| Compound | Space group | Case | Functional | Remark | Result |
|---|---|---|---|---|---|
| clean GaAs (111)B substrate with the (2×2) surface structure | - | reaction Ga(C2H5)3(g) → Ga(C2H5)2* + C2H5* (dissociative adsorption) at two atoms of one trimer (bare As and bare As), periodic surface cell, 1.66 nm² | HSE06-D3(BJ)//r2SCAN+rVV10 | r2SCAN+rVV10 missed its lab check on barriers | activation energy with respect to the adsorbed reactant 1.44 eV; TS energy vs. separated reactants 0.42 eV; overall energy barrier (largest rise from any state to a later one) 1.44 eV |
| trigonal intermetallic Ni2Al3 | P-3m1 | vacancy-assisted calcium migration, on the Ni sublattice, in a pair with one Ni vacancy | RPBE on r2SCAN geometries | not checked against measurements; an upper bound; activation energies built on it missed their lab check | migration barrier within the (001) plane 3.14 eV; upper-bound activation energy for migration in three dimensions 3.42 eV; energy of the highest solute–vacancy exchange transition state above the lowest-energy solute–vacancy pair 2.78 eV |
| hexagonal GaN | - | substitutional arsenic on the nitrogen site next to a nitrogen self-interstitial, total magnetization (μB): 0 for q = +1, 1 for q = 0, metastable minimum for q = +1 | DFT-HSE06 | the pair isn't bound at some charges; such values missed their lab check | free-to-bound emission linewidth at 0 K (electron capture in charge state +1) 0.40 eV; full width at half maximum of the emission band at 0 K for hole capture at charge 0 0.38 eV |
| zinc-blende InP | F-43m | substitutional platinum on the indium site, total spin moment of 2 μB in the +1 charge state and 3 μB in the 0 charge state | r2SCAN + one-dimensional multiphonon theory with HSE06 coupling | the spin is unsure; from an extrapolated curve; such values missed their lab check badly, and real capture can be far faster | σ_p(T = 300 K) for direct multiphonon capture of a hole at a defect of charge 0 1.4e-14 cm² |
| an O vacancy near the interface of amorphous HfO2 on amorphous Al2O3 | - | 1.9 Å into the amorphous Al2O3 from interface 1 | DFT-r2SCAN | one site in one model; a metastable level in HSE06; the same calculation in HSE06 missed its lab check | thermodynamic transition level ε(+1/0) relative to the valence band maximum of amorphous HfO2 2.80 eV |
| gas-phase reaction Hf(CH3O)(MeCp)2(CH3) + SiH3NHSiH3 → Hf(N(SiH3)2)(CH3O)(MeCp)(CH3) + MeCpH | - | second reactant: a molecular model of an imide bridge; surface modeled: silicon nitride; MeCpH: 1-methylcyclopentadiene | ωB97M-V//ωB97X-D3(BJ) | not checked against measurements | ΔG_rxn (300 °C, 1 bar) 25.4 kJ mol⁻¹; ΔG_rxn (400 °C, 1 bar) 22.6 kJ mol⁻¹ |
| In-Ga-Zn oxide (amorphous, 2:3:1 metal atomic ratio) | - | O atom (bonded to 1 In, 2 Ga and 1 Zn; 2.47 Å from the defect) at an O vacancy holding two H (charge +2; as one H on metal and a hydroxyl; the missing O was bonded to 1 In and 2 Ga; nearest metals Ga at 1.8 Å, In at 2.2 Å, Ga at 2.5 Å, Ga at 3.4 Å and Ga at 3.8 Å) | DFT-r2SCAN | not checked against measurements; a learned potential made the glass; without the cell's charged background, about 0.2 eV higher per unit of positive charge; with the core hole its sign may differ | initial-state O 1s core-level shift (CLS) from the mean O binding energy in the defect-free film 1.41 eV; initial-state O 1s core-level binding energy shift relative to the same atom in the defect-free structure 0.33 eV |
| surface dissociation step Hf(NH3)Br4* + * → Hf(NH2)Br4* + H* on Hf/N-terminated HfN(100) | - | - | optB88-vdW//rev-vdW-DF2 | the same calculation in rev-vdW-DF2 missed its lab check; a much lower path may exist | activation barrier relative to the adsorbed reactant 1.74 eV |